Computed values

Li₆MoO₆ (R3̄) by DFT (PBEsol) → average volume per atom 9 Å3/atom
Ni₃Co₄ (I4/mmm) by MEAM (force field) → C11 101.5 GPa, C12 264.9 GPa, C13 175.3 GPa, C33 263.4 GPa, C44 107.3 GPa
Mg₃Cd₂ZnO₆ (P3m1) by HSE06 hybrid DFT → formation energy per atom -1.9 eV per atom
Mn₂FeCo (Imm2) by HSE06 hybrid DFT → magnetization M 2.9 μB/atom